At the r²SCAN+rVV10 level, NbVW2S8 in Pmm2 shows a C44 of 11.2 GPa, a C55 of 79.6 GPa and a C66 of 11.3 GPa.

At the r²SCAN with spin–orbit coupling level, Ag3TeS3Cl in R3m shows a spin splitting of the valence band of 0.00 meV, a linear spin-splitting coefficient for holes of 0.08 eV Å, an energy separation of the spin-split conduction bands of 13 meV and a conduction-band spin-splitting coefficient α of 0.39 eV Å.

At the DFT (r2SCAN) level, Rh2Pt in Pnma shows an unscreened Drude plasma frequency ħω_p of 8.25 eV, a lowest of the three principal unscreened plasma energies of 7.99 eV, a plasmonic quality factor −ε1/ε2 at 633 nm of 1.2, a solar absorptivity of the opaque material of 17 %, a light transmittance τv of a 10 nm layer of 12 % and a hyperbolic bandwidth of 0.00 eV.

According to r²SCAN+U, YMnF5 in C2/c has a hole effective mass along the b axis of 42 m_0 and an effective hole mass along the crystallographic c axis of 43 m_0.

At the r²SCAN+rVV10 level, ordered K0.5Na0.5AgSe in P-3m1 shows an electron effective mass for density of states calculations of 0.11 m_0, an effective density of states in the conduction band at 300 K of 9e+17 cm⁻³, an energy separation between the two lowest conduction bands of 0.88 eV, a mh of 0.44 m_0, a valence band DOS mass of 1.0 m_0 and a VB effective density of states at 300 K of 2.7e+19 cm⁻³.

According to DFT (r2SCAN), Ca2MnIr4Ge3 in P-4m2 has an average volume of calcium atoms by Bader partitioning of 13.0 Å^3, an average volume of manganese atoms by Bader partitioning of 12.2 Å^3, an average volume of iridium atoms by Bader partitioning of 23.7 Å^3 and an average volume of germanium atoms by Bader partitioning of 15.3 Å^3.

According to r²SCAN+rVV10, C11H11IN2O2 in P-1 has a formation enthalpy of -0.1 eV atom⁻¹.

At the r²SCAN+U level, KCe(CO3)2 in C2/c shows a magnetization M of 0.1 μB/atom.

According to DFT (r2SCAN), FeCo4 in I4/m has an absorption cross section per particle volume (C_abs/V) for a small sphere immersed in water, 400 to 700 nm of 15 μm²/μm³ and an absorption cross section per particle volume (C_abs/V) for a small sphere immersed in water, 700 to 1350 nm of 5.0 μm²/μm³.

According to DFT (r2SCAN), SrNi3Cu9 in C2/m has a product of resistivity and electron mean free path along the least favourable axis of 15.6 ×10⁻¹⁶ Ω m².

According to r²SCAN+rVV10, Rb2KSbBr6 in P21/c has a mean Bader charge on rubidium atoms of 0.86 e, a mean Bader charge on potassium atoms of 0.83 e, a mean Bader charge on antimony atoms of 1.46 e and a mean Bader charge on bromine atoms of -0.67 e.

According to r²SCAN+rVV10, Sr2HfSe4 in Pbam has a B/G of 1.86, a longitudinal sound velocity of 3.92 km s⁻¹, a speed of sound (transverse waves) of 2.19 km s⁻¹, an average speed of sound of 2.44 km s⁻¹, a Debye temperature θD of 240 K and a minimum lattice contribution to the thermal conductivity of 0.50 W m-1 K-1.

At the DFT (r2SCAN) level, BaGd2O4 in Pnma shows a bulk modulus of 117 GPa.

According to hybrid DFT (HSE06), Mn3O2F4 in P-1 has a computed E_gap of 1.5 eV.

According to r²SCAN+rVV10, ordered In0.2Ga0.8Sb in R3m has a zz component of the In electric-field-gradient tensor in its principal axis system of 1.59 ×10²¹ V/m², a quadrupole asymmetry parameter for indium of 0.00, a modulus of the indium nuclear quadrupole coupling e²Qq/h of 29.8 MHz and a max. NQR freq. (In) of 4.96 MHz.

At the DFT (r2SCAN) level, ScPdPtSn in F-43m shows an unscreened plasma frequency of 5.05 eV, a root-mean-square Fermi velocity of 6.46 ×10⁵ m/s and an electrical resistivity times electron MFP of 12.9 ×10⁻¹⁶ Ω m².